DFT results

1. Kr in P6_3/mmc: MVS median photon energy of the optical transitions 14.67 eV
2. BaSiO3 in P2_12_12_1, -1.2% biaxial strain in the (001) plane: r²SCAN median photon energy of the optical transitions 12.02 eV, E(ε) − E(0) 2.322 meV atom⁻¹, mean biaxial stress (tension positive) -1.702 GPa
3. AlBiO3 in C2/m, +2% biaxial strain in the (001) plane, other dimensions held: HSE06+BSE median photon energy of the optical transitions 6.411 eV
4. Pb6S2SeTe3 in C2/m, +1.5% biaxial strain in the (001) plane: rMGGAC median photon energy of the optical transitions 3.010 eV
5. PbSrPBr in R3m: r²SCAN+rVV10 median photon energy of the optical transitions 4.497 eV
6. Cd4Hf3SnO12 in P-1, -3% uniaxial strain along [001]: r²SCAN median photon energy of the optical transitions 8.605 eV, E(ε) − E(0) 9.982 meV atom⁻¹, uniaxial stress σ (positive in tension) -8.609 GPa
7. BaSb2Nb2O9 in I4/mmm: rev-vdW-DF2 median photon energy of the optical transitions 5.357 eV
8. Ga2Al4P5As in P3m1, -1.5% biaxial strain in the (0001) plane: r²SCAN median photon energy of the optical transitions 5.123 eV, E(ε) − E(0) 6.122 meV atom⁻¹, mean biaxial stress (tension positive) -3.162 GPa